Simulation summary

When the band of the Hf-Cl stretch of Cl bonded to Hf (2 modes per cell) at the reacting site after the step O-HfCl3* + H2Se → O-HfCl2(SeH)* + HCl (earlier: HfCl4 binds at O-H and loses Cl as HCl) on α-cristobalite SiO$_2$(101) surface with 4.9 single silanol groups per nm² (cell area 1.6 nm²) is calculated with DFT (PBEsol) (remark: the product may have lower forms), the average length of the bonds undergoing the stretching vibration is 2.342 Å.